Calculated properties

Sr2IrTaO6 in Fm-3m, cubic by DFT-r2SCAN -> C11 403 GPa, C12 94.7 GPa, C44 55.9 GPa